Formula; Space group; System; Theory; Remark; Result
NH₂ adsorbed on the (211) face of iridium with an existing adlayer of 1.6 acac/nm²; -; 1.82 nm² cell, acac: acetylacetonate; optB88-vdW//rev-vdW-DF2; "the same calculation in rev-vdW-DF2 missed its lab check on clean surfaces; the layer has a lower arrangement that the search missed; the search may have missed a lower arrangement of the layer"; E_form using NH₃ gas and H₂ gas as references -1.14 eV
amorphous In-Ga-Zn oxide (In:Ga:Zn = 2:3:1); -; "O vacancy holding one H (charge 0; as H on metal; the missing O was bonded to 3 In; nearest metals In at 2.0 Å, In at 2.1 Å, Ga at 2.4 Å, In at 2.6 Å and Ga at 3.1 Å)"; LAK on r²SCAN geometries; "not checked against measurements; a learned potential made the glass; it may ionize in a larger cell; this form is never the stable one in HSE06"; "standard deviation of the full EPR spectrum due to In, Ga and H hyperfine splittings 122.9 mT; standard deviation of the complete electron paramagnetic resonance line shape from hyperfine coupling to all indium, gallium and hydrogen nuclei but the single largest contributor 29.0 mT; unpaired-spin participation ratio relative to the cell size (about 170 atoms) 0.032"
bare Ge(100), with buckled dimers (p(2×2)); -; "Cl atom (bonded to Ge of the surface; one of 2 alike) of reacted GeCl4 (split into Cl2Ge (on Ge) and 2 × Cl (on Ge)), coverage 0.78 per nm²"; PBEsol ΔSCF on r²SCAN+rVV10 geometries; "its lab check passed, but had no case like this; other products may be lower"; Cl 2p3/2 binding energy (referenced to the vacuum level of the adsorbate-free surface, calibrated to one measured line) 202.87 eV
bixbyite In2O3; Ia-3; Mg on In's site next to Zn on In's site, in its lowest form at each charge; HSE06; "the pair may not be bound; not checked against measurements"; "change in defect formation energy at -1.5% volumetric strain under hydrostatic deformation, charge state -2, Fermi level at the VBM -99 meV; change in defect formation energy at +1.5% volumetric strain under hydrostatic deformation, charge state -2, Fermi level at the VBM 83 meV; ΔEf at -2% biaxial strain in the (001) plane, lowest-energy defect orientation, q = -2, EF = E_VBM -223 meV; ΔEf at +2% biaxial strain in the (001) plane, lowest-energy defect orientation, q = -2, EF = E_VBM 28 meV; change in defect formation energy at -1% strain under uniaxial stress along [110] for charge state -2, most favorable orientation, Fermi level at the VBM -42 meV; change in defect formation energy at +1% strain under uniaxial stress along [110] for charge state -2, most favorable orientation, Fermi level at the VBM 6 meV"
gaseous Zr(NMe2)2(OH)2; -; name: bis(dimethylamido)dihydroxozirconium; G0W0@ωB97X-D3(BJ)//ωB97X-D3(BJ); not checked against measurements; "ionization energy of occupied level 7, counted from the highest, degenerate levels grouped 11.8 eV; ionization energy of occupied level 8, counted from the highest, degenerate levels grouped 12.9 eV; ionization energy of occupied level 9, counted from the highest, degenerate levels grouped 13.7 eV; ionization energy of occupied level 10, counted from the highest, degenerate levels grouped 14.9 eV; ionization energy of occupied level 11, counted from the highest, degenerate levels grouped 15.3 eV; ionization energy of occupied level 12, counted from the highest, degenerate levels grouped 15.5 eV"
amorphous In-Ga-Zn oxide (In:Ga:Zn = 3:2:1); -; "11 O atoms (those within 4 Å of the defect) at an O vacancy (charge +2; the missing O was bonded to 1 Ga and 3 Zn; nearest metals Zn at 2.4 Å, Zn at 2.5 Å, Zn at 2.6 Å, Ga at 2.7 Å and In at 3.1 Å)"; r2SCAN; "not checked against measurements; a learned potential made the glass; without the cell's charged background, about 0.2 eV higher per unit of positive charge"; mean O 1s binding energy shift in the initial-state approximation, relative to the same atoms without the defect 0.15 eV
HCHO adsorbed on Ru(0001) precovered with 0.6 cymene per nm²; -; 1.59 nm² cell, cymene: p-cymene; rev-vdW-DF2; "this method missed its lab check on clean surfaces; the clean surface's cell may differ in width"; ΔΔE_ads vs. clean surface (positive = weaker binding) -0.06 eV
rutile stannic oxide; -; N_O-Zn_Sn pair, lowest-energy structure taken separately for each charge; HSE06; "the supercell may bias an open shell's anisotropy; not checked against measurements"; "(+2/0) charge transition level above the VBM at -1.5% hydrostatic volume change 2.202 eV; (+2/0) charge transition level above the VBM at +1.5% hydrostatic volume change 2.255 eV; ε(+2/0) − E_VBM at -2% biaxial (001) strain 2.111 eV; ε(+2/0) − E_VBM at +2% biaxial (001) strain 2.366 eV; ε(+2/0) − E_VBM for the lowest-energy orientation under [100] uniaxial stress at -1% strain 2.204 eV; ε(+2/0) − E_VBM for the lowest-energy orientation under [100] uniaxial stress at +1% strain 2.231 eV"